| formula | symmetry | case | theory | remark | result |
|---|---|---|---|---|---|
| cubic CsPbCl3 | Pm-3m | - | r2SCAN meta-GGA | - | mean electron effective mass 0.28 electron masses |
| Sr2SnPbO6 | P4/mmm, no. 123 | - | DFT (PBE) | doubtful | density of states within about 0.2 eV of the Fermi level 0.046 states/eV per atom |
| SnBi2Sb2Te7 | P3m1 | +1.6% biaxial strain in the (0001) plane | rev-vdW-DF2 | - | energy relative to the unstrained cell 3.261 meV/atom; mean in-plane stress, positive in tension 0.965 GPa |
| Sc2InN3 | Immm, no. 71 | at a pressure of 6 GPa | PET-MAD-S 1.6 (machine-learned potential) | - | volume 11 Å³ per atom |
| C15 LaNi2 | Fd-3m | +0.5% biaxial strain in the (111) plane | DFT (PBE) | without LO-TO splitting | highest zone-center phonon frequency 207 cm⁻¹ |
| CoPdSbAs | Pmm2, no. 25 | +2.4% isotropic strain within the (001) plane | WC | doubtful: the k-mesh, or the interpolation on it, may be too coarse | density of states within about 0.2 eV of the Fermi level 0.630 states/eV per atom |
| TaNb3W4Mo4 | Cm | - | SevenNet-0 (machine-learned potential) | - | bulk modulus 236 GPa |
| Co5Ni3Si2Ge2 | Pmm2, no. 25 | - | r2SCAN meta-GGA | doubtful | density of states within about 0.4 eV of the Fermi level 0.670 states/eV per atom; spin polarisation near the Fermi level -7.55 %; largest spin moment on one atom 1.309 μB |
| TiVO4 | - | sheet, -0.75% uniaxial strain in its plane, at right angles to a shortest lattice vector | WC | - | work function 6.3 eV |
| K3CoTi7O17 | Cm, no. 8 | - | PBE+U | - | volume 13 Å³ per atom |
| 1T-SnSe2 | - | (0001) plane strained biaxially by +2.4%, remaining dimensions unchanged | PBE+D3(BJ) | - | mean distance to the nearest neighbour 2.756 Å; shortest distance from Sn to its first shell of neighbours 2.756 Å; longest distance from Sn to its first shell of neighbours 2.756 Å |
| SiGe | Pmma, no. 51 | - | DFT (PBEsol) | - | lattice constant a 3.917 Å; lattice constant b 3.923 Å; lattice constant c 5.541 Å; density 3.928 g/cm³; mean distance to the nearest neighbour 2.383 Å |